Computed values

monoclinic TiNbN$_2$ (C2/m), uniaxially strained by -1.5% along [010]; rSCAN; computed bandgap energy: 0.00 eV
ScBa2Au3O7 (Pmmm), at 8 GPa; DFT-PBEsol; volume per atom: 14.4 Å³/atom
high-temperature clinoenstatite (magnesium metasilicate) (C2/c), uniaxially strained by +1% along [100]; DFT-PBE; elastic strain energy: 0.398 meV/atom; axial stress under uniaxial loading (tensile positive): 1.299 GPa
hexagonal ZnO (zinc(II) oxide) (P6$_3$/mmc); DFT (LDA); computed bandgap energy: 0.64 eV [expt.: ZnO (phase not stated): band gap = 3.37 eV (intrinsic ZnO)]
trigonal SnSi$_4$C$_5$ (P3m1); GW (G0W0@PBE); computed min. direct gap: 3.039 eV
trigonal In$_4$Se$_3$S (P3m1); r2SCAN+D4; hole eff. mass (directional harmonic avg.): 0.266 m₀
chalcopyrite LiInTe2 (I-42d), +3% biaxial strain in the (001) plane; DFT-PBE; volume per atom: 34.7 Å³/atom
monoclinic HfZrTi$_2$O$_8$ (Pm), uniaxially strained by +2% along [001]; DFT-PBE; elastic strain energy: 0.820 meV/atom; axial stress under uniaxial loading (tensile positive): 0.689 GPa
KNbO3 (Amm2); MS2; ΔE relative to P4mm: -1.36 meV/atom
monoclinic MgZn$_7$Te$_8$ (Pm); SCAN (remark: doubtful: it includes the strain energy of another functional's geometry); enthalpy of formation: -0.52 eV per atom
Pb3SSeTe (P3m1); DFT-PBEsol; C33: 73.43 GPa; C44: 47.37 GPa; ν$_H$: 0.262; v$_L$ (polycrystal): 3.337 km/s; transverse sound velocity v$_t$ of the polycrystalline aggregate: 1.894 km/s; Debye characteristic temperature from elastic data: 204.0 K
Sn2Mo2SSe7 (P3m1); r2SCAN+rVV10; D(E) averaged from about 0.4 eV below to about 0.4 eV above E$_F$: 0.399 states/eV per atom
In2O3 (C2/m), -0.5% uniaxial strain along [001]; DFT-PBEsol; maximum distance from In to its first-shell neighbors: 2.299 angstrom; ⟨ε$_⊥$⟩: 0.187 %
In3Cu5O4 (Pm), at 6 GPa; DFT-PBE; D(E) averaged from about 0.4 eV below to about 0.4 eV above E$_F$: 0.191 states/eV per atom
GaAlNP (P3m1), -3% uniaxial strain along [11-20]; MACE-MPA-0+D3(BJ) (machine-learned potential); elastic strain energy: 4.614 meV/atom; axial stress under uniaxial loading (tensile positive): -3.206 GPa
zinc-blende InAs (F-43m), -1.6% biaxial strain in the (001) plane; PET-OMAD-S+D3(BJ) (machine-learned potential); minimum optical phonon frequency ω$_{min}$ at the Γ point (imaginary modes negative): 221.1 cm^-1
rhombohedral NiO (nickel(II) oxide) (R$\bar{3}$m), (11$\bar{2}$0) biaxial strain, ε = +2%; DFT-PBEsol; lattice strain Δd/d$_0$ of the (11$\bar{2}$0) planes: -2.095 %
fcc magnesium metal; DFT-PBE; calculated density: 1.756 g/cc; average nearest-neighbor distance: 3.191 angstrom; length of lattice vector a: 4.513 angstrom; average Mg-site bond length (12 nearest neighbors): 3.191 angstrom [expt.: Mg (P63/mmc): density = 1.74 g/cm³ (cast)]
orthorhombic KScZr$_2$O$_6$ (Amm2), at p = 16 GPa; HSEsol; computed min. direct gap: 5.591 eV
monoclinic KNaH$_4$N$_2$ (Pm), at p = 3 GPa; DFT (LDA); computed min. direct gap: 2.258 eV
hexagonal SnO$_2$ (stannic oxide) (P6$_2$22); DFT-r2SCAN; minimum optical phonon frequency ω$_{min}$ at the Γ point (imaginary modes negative): -90.81 cm^-1; mean clamped-ion dielectric constant: 2.767 [expt.: SnO2 (P42/mnm): electronic permittivity = 4.1 (approximate value)]
tetragonal Ba$_2$VRuO$_6$ (P4/mmm), shear strain of +1.2% between the [100] and [001] directions; PET-OMat-S (machine-learned potential); elastic strain energy: 0.547 meV/atom; shear stress σ$_s$: 1.123 GPa
MnBr2 (C2/m), at 4.5 GPa; DFT (LDA); magnetic moment per atom: 0.00 Bohr magnetons per atom
rhombohedral Ir$_4$SiGe$_3$ (R3); DFT-PBEsol; volume per atom: 14.1 Å³/atom